crystal	system	method	remark	result
amorphous Al2O3 with 7.2 OH per nm²	reaction MoCl5 → MoCl4* + Cl* at a full inhibitor layer of hexanethiol (bound by HexSH + OH* → C6H13S* + H2O; 4.5 per nm²), less one molecule per cell,, 1.11 nm² cell	rev-vdW-DF2//r2SCAN+rVV10	not checked against measurements; in the adsorbed product the ligand only bridges to the surface; one patch of a glass that a learned potential made; the slab has a lower form	reaction energy (from the separated reactants to the adsorbed products) -0.29 eV
dissociation of adsorbed H₂O into adsorbed OH and H on O-precovered Ru(10-15) (8.9 O atoms per nm²)	1.35 nm² cell	rev-vdW-DF2	not checked against measurements; the layer rearranges into a higher form than its reference, and a lower one may exist; the search may have missed a lower arrangement of the layer	reaction energy (each species adsorbed separately) 0.49 eV
hydroxylated m-HfO₂(-111) with 2.3 terminal and 2.3 bridging OH groups per nm²	reaction O-Hf(NEtMe)3* → O-Hf(NEtMe)(NMeCHMe)* + HNEtMe (hydrogen transfer between ligands; following O-H* + Hf(NEtMe)4 → O-Hf(NEtMe)3* + HNEtMe; the grafted Hf is bonded to two O of the surface), 1.31 nm² cell	r2SCAN+rVV10	not checked against measurements	reaction energy (to the separated products) 2.33 eV; reaction energy (to the separated products, at the best site found) 2.21 eV; reaction energy (to the adsorbed products, before desorption) 1.12 eV; desorption energy of the gaseous product 1.21 eV
cyclo[C(C)CCHCHCH]_ad → CCHCHCHCC_ad on the (111) surface of Ir	-	RPBE//rev-vdW-DF2	not checked against measurements	reaction energy (each species adsorbed separately) -0.51 eV
methylated amorphous SiO₂ with 2.8 × 10¹⁴ Si-CH₃/cm² and 1.4 × 10¹⁴ OH/cm² (SiOCH model)	reaction O-[C3H9Si]* + Ru(EtCp)(NC4H4) → O-Ru(NC4H4)* + [C3H9Si]EtCp (Ru(EtCp)(NC4H4) = (ethylcyclopentadienyl)(pyrrolyl)ruthenium) at a full inhibitor layer of (dimethylamino)trimethylsilane (bound by SiMe3(NMe2) + H* → SiC3H9* + C2H7N; 0.7 per nm²), 1.45 nm² cell	HSE06-D3(BJ)//r2SCAN+rVV10	not checked against measurements; one patch of a glass that a learned potential made; the slab may have a lower form	reaction energy (from the separated reactants to the adsorbed products) 2.32 eV; reaction energy (from the separated reactants to the separated products) 3.74 eV
otherwise hydrogen-terminated silicon (001)-(2×1) with one arsenic atom just below the adsorption site	reaction Cl* + H* → HCl(g) (recombinative desorption) at the two atoms of one dimer (Si-Cl and Si-H), 2.36 nm² cell	RPBE//r2SCAN+rVV10	not checked against measurements	reaction energy (to the adsorbed products, before desorption) 1.69 eV
the reaction Al(EtCp)Cl2* → Al(EtCp)Cl* + Cl* on Al/Co-terminated CoAl(110)	-	RPBE//rev-vdW-DF2	this method puts whole depositions too far uphill	reaction energy (each species adsorbed separately) -0.16 eV
the reaction Pt(CH3)2(CO)2* → Pt(CH3)2(CO)* + CO* on Si-terminated PtSi(011) (axes b < a < c)	-	rev-vdW-DF2	this method puts whole depositions too far uphill	reaction energy (each species adsorbed separately) 0.02 eV
a-SiOₓ (x = 1.75, Si₄₀O₇₀ model)	reaction Si-O + H2O → Si-OH + H-O of one molecule with one Si-O bond, at one 1.63 Å bond picked as typical, with the attacked Si bonded to 4 O, and the leaving O to 2 Si at an angle of 139° to the bond	r2SCAN+rVV10	this method missed its lab check on reaction energies; the glass is a bond-switching model; other bonds change too	reaction energy (from the free gas and the empty glass, negative if favourable) 0.64 eV
H-covered Si(001)-2×1	reaction C (second layer) + Si (top layer) → C (top layer) + Si (second layer) (direct exchange between the top two layers; the two bonded atoms swap places directly, with no adatom or vacancy to help), 2.36 nm² cell	rev-vdW-DF2//r2SCAN+rVV10	not checked against measurements	reaction energy -0.38 eV
the reaction Mo((CH3)3CN)2(N(CH3)2)* → Mo((CH3)3CN)(N(CH3)2)* + (CH3)3CN* on Mo(111)	-	RPBE//rev-vdW-DF2	this method puts whole depositions too far uphill	reaction energy (each species adsorbed separately) -0.41 eV
N(CH₃)₂* dissociation to CH₃NCH₂* + H* on the NiAl(110) surface exposing both Al and Ni	-	rev-vdW-DF2	not checked against measurements	reaction energy (each species adsorbed separately) 0.19 eV
a-SiBCN (8 at.% H, Si₂₈B₂₄N₅₄C₈H₁₀ supercell)	reaction Si-N + H2O → Si-OH + H-N of one molecule with one Si-N bond, lowest found in a search over such bonds	r2SCAN+rVV10	this method missed its lab check on reaction energies; the glass is a bond-switching model; this glass's gap and easiest reactions may be those of defects	reaction energy (from the free gas and the empty glass, negative if favourable) -3.25 eV
surface decomposition of CH₃OH* to CH₃O* + H* on the Si termination of NbSi₂(10-12)	-	rev-vdW-DF2	not checked against measurements	reaction energy (each species adsorbed separately) -1.30 eV
H-transfer step from adsorbed CH₃N(C)CH₂ to the Ni(111) surface, CH₃N(C)CH₂* → CH₃N(C)CH* + H*	-	RPBE//rev-vdW-DF2	not checked against measurements	reaction energy (each species adsorbed separately) 0.22 eV
β-Si₃N₄(0001) with 6.0 × 10^14 cm⁻² NH₂ and 6.0 × 10^14 cm⁻² NH	etch step (*N)2SiF2 + H(g) → (*N)SiHF2 + *N• (H• breaking the Si-N back bond, from the Si side; once the site has reacted with 1 HF; the site also has a dative bond to *NH2), 1.50 nm² cell	r2SCAN+rVV10	not checked against measurements; other bonds change too	reaction energy (from the separated reactants to the product, at the best site found) 0.12 eV
reaction Ti(N(CH3)2)2(NH)Cl* → Ti(N(CH3)2)2NCl* + H* on N/Ti-terminated TiN(100)	-	RPBE//rev-vdW-DF2	this method puts whole depositions too far uphill	reaction energy (each species adsorbed separately) 0.82 eV
bare Rh(111) facet	reaction MoO2Cl* → MoO2* + Cl* (further dissociation; following MoO2Cl2 → MoO2Cl* + Cl*; the grafted Mo is bonded to three Rh of the surface), 0.99 nm² cell	RPBE//r2SCAN+rVV10	not checked against measurements; its electronic state is in doubt; r2SCAN+rVV10's magnetism here may be an artefact	reaction energy 0.66 eV; reaction energy (to the product, at the best site found) 0.34 eV
carbon-bridged OSG (SiCOH) with bridging CH₂:O = 1:3 (model Si₃₂C₁₆O₄₈H₃₂)	reaction Si-O + H2O → Si-OH + H-O of one molecule with one Si-O bond, mean over 3 typical bonds	r2SCAN on r2SCAN+rVV10 geometries	the same calculation in r2SCAN+rVV10 missed its lab check on reaction energies; the glass is a bond-switching model	reaction energy (from the free gas and the empty glass, negative if favourable) 0.93 eV
amorphous MoO₃ with 4.1 × 10¹⁴ OH/cm² (model of Mo native oxide)	reaction aniline → C6H7N(H)* (in which the surface's O-H bond parts, with what it took from the surface in brackets), 1.46 nm² cell	ωB97M-V//r2SCAN+rVV10	not checked against measurements; one patch of a glass that a learned potential made	reaction energy (from the separated reactants to the adsorbed products) -0.95 eV
otherwise clean Ge(001)-2×1, strained by −1.5% in its plane	reaction Cl* + H* → HCl(g) (recombinative desorption) at the two atoms of one dimer (Ge-Cl and Ge-H), 2.48 nm² cell	RPBE//r2SCAN+rVV10	not checked against measurements	reaction energy (to the separated products) 1.25 eV; reaction energy (to the adsorbed products, before desorption) 1.30 eV; desorption energy of the gaseous product -0.05 eV
dissociation of adsorbed cyclo[C(O)CH₂CHCHCHCHCH₂CH] into cyclo[C(O)CH₂CHCHCHCHCHCH]* and H* on Cu(111)	-	r2SCAN+rVV10//rev-vdW-DF2	not checked against measurements	reaction energy (each species adsorbed separately) -0.06 eV
Hf₂Si₂O₅N₂ with an amorphous structure	reaction Hf-N + H2O → Hf-OH + H-N of one molecule with one Hf-N bond, at one 2.01 Å bond picked for a low transition state, with the attacked Hf bonded to 3 O and 2 N, and the leaving N to 4 Hf at angles of 96°, 103° and 151° to the bond	r2SCAN+rVV10	this method missed its lab check on reaction energies; a learned potential made the glass; other bonds change too; the search is unsure in glasses with a metal; the attacked bond doesn't fully break	reaction energy (from the free gas and the empty glass, negative if favourable) -1.69 eV
reaction H2* + F* → HF* + H* on Si-terminated C49-TiSi2(021) (axes a < c < b)	-	RPBE//rev-vdW-DF2	not checked against measurements	reaction energy (each species adsorbed separately) 0.65 eV
otherwise clean Si(001)-2×1	reaction AsHC(CH3)3* → AsH* + H* + CH2C(CH3)2(g) (β-hydride elimination; the group's β H atom goes to a surface Si atom that is two bonds from its site) at the two atoms of one dimer (Si-AsHC(CH3)3 and Si-H), 2.36 nm² cell	rev-vdW-DF2//r2SCAN+rVV10	not checked against measurements; a bare dimer is flat rather than buckled in some state	reaction energy (to the separated products) 1.29 eV; reaction energy (to the adsorbed products, before desorption) 0.99 eV; desorption energy of the gaseous product 0.30 eV
reaction Mo((CH3)3CNH)((CH3)3CN)(NH)* → Mo((CH3)3CN)(NH)* + (CH3)3CNH* on Mo/N-terminated β-Mo2N(001)	-	r2SCAN+rVV10//rev-vdW-DF2	this method puts whole depositions too far uphill; the program warned about an electronic state	reaction energy (each species adsorbed separately) -0.09 eV
breakup of surface-bound CNH₂ into adsorbed NH₂ and a C adatom on the Si-terminated (011) face of IrSi (unit cell edges b < a < c)	-	rev-vdW-DF2	not checked against measurements	reaction energy (each species adsorbed separately) 0.55 eV
surface decomposition of SiHI₂* to SiHI* + I* on the Si termination of CoSi₂(111)	-	rev-vdW-DF2	not checked against measurements	reaction energy (each species adsorbed separately) -0.44 eV
reaction Al(CH3CH(CH2)CH3)2(CH3CH(CH3)O)* → Al(CH3CH(CH2)CH3)2* + CH3CH(CH3)O* on Al-terminated γ-TiAl(110)	-	rev-vdW-DF2	this method puts whole depositions too far uphill	reaction energy (each species adsorbed separately) 0.18 eV
a-SiCN:H with 39 at.% H (modeled as Si₃₆N₂₂C₂₈H₅₄)	reaction Si-H + NH3 → Si-NH2 + H2 of one molecule with one Si-H bond, at one 1.5 Å bond picked for a low transition state, with the attacked Si bonded to 2 H, 1 N and 1 C, and the leaving H to 1 Si	PBE0-D3(BJ) on r2SCAN+rVV10 geometries	the same calculation in r2SCAN+rVV10 missed its lab check on reaction energies; the glass is a bond-switching model	reaction energy (from the free gas and the empty glass, with the by-product removed to the gas, negative if favourable) -0.43 eV
transformation of surface-bound Ta(NH₂)Br₅ into surface-bound Ta(HBr)(NH)Br₄ on the nitrogen-terminated (10-11) face of epsilon-TaN	-	r2SCAN+rVV10//rev-vdW-DF2	this method puts whole depositions too far uphill	reaction energy (each species adsorbed separately) 1.49 eV
the reaction AlHI* → AlH* + I* on Al-terminated Al3Ti(110)	-	r2SCAN+rVV10//rev-vdW-DF2	this method puts whole depositions too far uphill	reaction energy (each species adsorbed separately) 0.20 eV